Calculated properties

## Ti-for-Ni substitution at the NiSi/Si interface, NiSi(001) ∥ Si(001), 1.12×10¹⁴ per cm²
HSE06 hybrid DFT results
remark: the contact is strongly strained; an idealized interface; the same calculation in r2SCAN failed its lab check
segregation energy from bulk NiSi: -1.88 eV